First-principles data

amorphous SiCN:H dielectric whose H atomic fraction is 39% (represented by Si36N22C28H54), reaction Si-H + CH3OH → Si-OCH3 + H2 of one molecule with one Si-H bond, at one 1.5 Å bond picked as typical, with the attacked Si bonded to 1 H, 1 N and 2 C, and the leaving H to 1 Si, at the transition state
functional: r2SCAN+rVV10
remark: the glass is a bond-switching model
atoms-in-molecules (AIM) charge on the Si undergoing attack: 2.82 e
net atomic charge of the leaving H from Bader analysis: -0.60 e
Bader charge on the O atom of the molecule: -1.28 e
Bader charge q(H) of the transferred atom: 0.54 e